First-principles data

Compound	Case	Theory	Remark	Stable charge q between the valence and conduction band edges of a-InGa3Zn2O8 [e]
tantalum on the aluminum site near the interface of a-Al2O3 on a-InGa3Zn2O8	layer: amorphous InGa3Zn2O8, distance from interface 1: 0.1 Å, bonded atoms: 5 O	HSE	one site in one model; shallow levels aren't counted	2